Calculated properties

We ran HSE06 hybrid DFT on silver magnesium fluoride (Ag2MgF8) (space group P2_1/c) (wavelength: 193) and found that its refractive index at 193 nm on HSE06's bands is 1.43 and its birefringence at 193 nm on HSE06's bands is 1.234.

We ran HSE06 hybrid DFT on ZnSi2As2Te2 (space group P-42_1m) (wavelength: 193) and found that its refractive index at 193 nm on HSE06's bands is 1.77 and its birefringence at 193 nm on HSE06's bands is 0.014.

We ran HSE06 hybrid DFT on Mn2CdPb2Se3Br4 (space group C2/m) (wavelength: 193) and found that its refractive index at 193 nm on HSE06's bands is 1.80 and its birefringence at 193 nm on HSE06's bands is 0.309.

When barium palladium fluoride (BaPdF6) (space group R-3m) (wavelength: 193) is calculated with HSE06 hybrid DFT, the refractive index at 193 nm on HSE06's bands is 2.01 and the birefringence at 193 nm on HSE06's bands is 0.204.

When CsGe8H (space group P2_1/m) (wavelength: 193) is calculated with HSE06 hybrid DFT, the refractive index at 193 nm on HSE06's bands is 1.19 and the birefringence at 193 nm on HSE06's bands is 0.321.

We ran HSE06 hybrid DFT on scandium niobium oxide (ScNbO4) (space group I-4m2) (wavelength: 193) and found that its refractive index at 193 nm on HSE06's bands is 2.52 and its birefringence at 193 nm on HSE06's bands is 0.333.

We ran HSE06 hybrid DFT on zinc aluminum telluride (ZnAl2Te4) (space group I-42m) (wavelength: 193) and found that its refractive index at 193 nm on HSE06's bands is 1.95 and its birefringence at 193 nm on HSE06's bands is 0.102.

We ran HSE06 hybrid DFT on calcium lanthanum niobium oxide (Ca2La3Nb3O14) (space group P1) (wavelength: 193) and found that its refractive index at 193 nm on HSE06's bands is 2.31 and its birefringence at 193 nm on HSE06's bands is 0.218.

When beta-TeO3 (wavelength: 193) is calculated with HSE06 hybrid DFT, the refractive index at 193 nm on HSE06's bands is 1.96 and the birefringence at 193 nm on HSE06's bands is 0.184.

We ran HSE06 hybrid DFT on yttrium silver oxide (YAgO2) (space group P2/c) (wavelength: 193) and found that its refractive index at 193 nm on HSE06's bands is 1.98 and its birefringence at 193 nm on HSE06's bands is 0.215.

We ran HSE06 hybrid DFT on Li3LuAt6 (space group C2/m) (wavelength: 193) and found that its refractive index at 193 nm on HSE06's bands is 2.49 and its birefringence at 193 nm on HSE06's bands is 0.377.

When thallium molybdenum fluoride (Tl3MoF6) (space group I4/m) (wavelength: 193) is calculated with HSE06 hybrid DFT, the refractive index at 193 nm on HSE06's bands is 2.09 and the birefringence at 193 nm on HSE06's bands is 0.061.

When iron fluoride (FeF4) (space group I4_1md) (wavelength: 193) is calculated with HSE06 hybrid DFT, the refractive index at 193 nm on HSE06's bands is 1.71 and the birefringence at 193 nm on HSE06's bands is 0.524.

When lithium tin molybdenum fluoride (LiSnMoF6) (space group P-31c) (wavelength: 193) is calculated with HSE06 hybrid DFT, the refractive index at 193 nm on HSE06's bands is 1.97 and the birefringence at 193 nm on HSE06's bands is 0.121.

We ran HSE06 hybrid DFT on ordered Mg0.75Cd0.25S (space group Pm-3m) (wavelength: 193) and found that its refractive index at 193 nm on HSE06's bands is 3.14 and its birefringence at 193 nm on HSE06's bands is 0.000.

When cesium iron fluoride (CsFeF6) (space group R-3) (wavelength: 193) is calculated with HSE06 hybrid DFT, the refractive index at 193 nm on HSE06's bands is 1.89 and the birefringence at 193 nm on HSE06's bands is 0.211.

When MnTiO4 (space group Cmmm) (wavelength: 193) is calculated with HSE06 hybrid DFT, the refractive index at 193 nm on HSE06's bands is 2.05 and the birefringence at 193 nm on HSE06's bands is 0.513.

When scheelite-type CrYO4 (wavelength: 193) is calculated with HSE06 hybrid DFT, the refractive index at 193 nm on HSE06's bands is 2.24 and the birefringence at 193 nm on HSE06's bands is 0.429.

When calcium titanium oxide (CaTiO3) (space group R-3c) (wavelength: 193) is calculated with HSE06 hybrid DFT, the refractive index at 193 nm on HSE06's bands is 2.18 and the birefringence at 193 nm on HSE06's bands is 0.137.

When Ta2LaO5N (space group P4/mmm) (wavelength: 193) is calculated with HSE06 hybrid DFT, the refractive index at 193 nm on HSE06's bands is 2.60 and the birefringence at 193 nm on HSE06's bands is 0.137.

When B1 ZnS (wavelength: 193) is calculated with HSE06 hybrid DFT, the refractive index at 193 nm on HSE06's bands is 2.02 and the birefringence at 193 nm on HSE06's bands is 0.000.

When magnesium tantalum oxide (MgTa2O6) (space group P4_2/mnm) (wavelength: 193) is calculated with HSE06 hybrid DFT, the refractive index at 193 nm on HSE06's bands is 2.59 and the birefringence at 193 nm on HSE06's bands is 0.396.

We ran HSE06 hybrid DFT on Cs6Si43H6 (space group R32) (wavelength: 193) and found that its refractive index at 193 nm on HSE06's bands is 1.30 and its birefringence at 193 nm on HSE06's bands is 0.011.

When CuAlGeSiAs4 (space group I-4) (wavelength: 193) is calculated with HSE06 hybrid DFT, the refractive index at 193 nm on HSE06's bands is 1.78 and the birefringence at 193 nm on HSE06's bands is 0.035.